With DFT (r2SCAN), we obtain for an O atom (bonded to 1 Ga and 2 Zn; 3.43 Å from the defect) at an O vacancy (charge 0; the missing O was bonded to 1 Ga and 3 Zn; nearest metals Zn at 1.5 Å, Zn at 1.6 Å, Zn at 1.6 Å, Ga at 2.7 Å and In at 3.5 Å) in amorphous phase of In-Ga-Zn-O with 1:2:1 cation stoichiometry (remark: such values missed their lab check; a learned potential made the glass) a NQCC C_Q for ¹⁷O of 3.44 MHz and a quadrupolar asymmetry parameter ηQ of 0.74.